- (101) surface of α-cristobalite SiO2 with a single-silanol density of 4.9 nm⁻², Sb atom (in BrHOSb; bonded to O and Br, and to O of the surface) of the adsorbed product of the step O-SbBr2* + H2O → O-SbBr(OH)* + HBr (earlier: SbBr3 binds at O-H and loses Br as HBr), surface coverage 0.61 nm⁻²: PBEsol ΔSCF on r2SCAN+rVV10 geometries (remark: its lab check passed, but had no case like this; its calibration, in a metal, may not carry over; the product may have lower forms; less sure, as electrons probably drifted into a level that the hole pulls down) BE(Sb 3d5/2) relative to E_vac of the surface prior to adsorption (single-line experimental calibration) 536.96 eV
- clean Cu(111), Sb atom (in H2Sb; bonded to 2 H, and to 3 Cu of the surface) of reacted SbH3 (split into H2Sb (on Cu) and H (on Cu)), surface coverage 1.14 nm⁻²: RPBE ΔSCF on r2SCAN+rVV10 geometries (remark: its lab check passed, but had no case like this; its calibration, in a metal, may not carry over; other products may be lower) Sb 3d5/2 core-level binding energy relative to EF (calibrated against one experimental peak) 528.16 eV